Calculated properties

When the gas-phase silylation ScCp2Cl + SiH4 → Sc(SiH3)Cp2 + HCl is calculated with PW6B95-D3(BJ)//ωB97X-D3(BJ) (remark: not checked against measurements; the saddle lies below the separated products), the singlet TS enthalpy relative to isolated reactants (T = 298 K) is 149.4 kJ mol⁻¹.
We ran r2SCAN molecular dynamics on the recoil ejection of O from the surface of bare α-quartz SiO2(0001), closed by siloxane bridges (kick along the outward normal to the O atom, which has 2 O-Si bonds to the surface and is outermost, 1.44 nm² cell at 0 K, one trajectory after a recoil of 10.5 eV) and found that its magnetization integrated over the atomic spheres of the O at 4.93 fs is 0.00 Bohr magnetons, its magnetization integrated over the atomic spheres of the O at 10.93 fs is 0.00 Bohr magnetons, its magnetization integrated over the atomic spheres of the O at 20.11 fs is 1.22 Bohr magnetons, its magnetization integrated over the atomic spheres of the O at 33.93 fs is 1.38 Bohr magnetons and its magnetization integrated over the atomic spheres of the O at 54.65 fs is 1.51 Bohr magnetons.